Calculated properties

Within PBE+D3(BJ), an ultrathin sheet of monoclinic CuTe₂Cl (P2₁/c, #14) (number of layers: 1) is found to have a calculated direct band gap of 1.036 eV.
Within PET-OMat-S (machine-learned potential), cubic Bi₃Co₄Zr₄Sb (P4̄3m, #215) is found to have a Voigt–Reuss–Hill shear modulus of 72.27 GPa, a Young's modulus E in the Hill approximation of 179.7 GPa, a maximum zone-centre vibrational frequency of the computational cell of 235.8 cm^-1, an enthalpy of mixing ΔH_mix from the F4̄3m end members ZrCoBi and ZrCoSb of 3.637 meV per atom, a polycrystalline Poisson's ratio ν (Hill average) of 0.244 and a longitudinal wave velocity of the polycrystalline aggregate of 4.758 km/s.
The (11-20) surface of NaLaO2 (R-3m) (5.4 Å film) was studied in LDA, where its electron affinity (EA) equals 1.82 eV.
tetragonal Ni₂ThGe₂ (I4/mmm, #139) ((001) biaxial strain ε_∥ = +0.75%, ordered-cell indexing) was studied in PBEsol, where its lattice parameter a equals 4.165 Å and its lattice constant c equals 9.531 Å. Experiment gives unstrained Ni2ThGe2 (ThCr2Si2 type, I4/mmm) a = 4.161, c = 9.677 Å.